Computed values

| compound | case | method | remark | result |
|---|---|---|---|---|
| bare Ru(0001) | reaction RuO4 → RuO3* + O* at a full inhibitor layer of ethanethiol (bound by EtSH → C2H5S* + ½ H2; 6.3 per nm²), 1.57 nm² cell | r²SCAN+rVV10 | not checked against measurements; the inhibitors move aside, over an unknown barrier | energy of the adsorbed products relative to the separated reactants -2.89 eV |
| the reaction CH3C(CH3)O* + O* → CH3C(CH2)O* + OH* on Mo(110) | - | RPBE//rev-vdW-DF2 | not checked against measurements | ΔE_rxn (species adsorbed separately) 0.55 eV |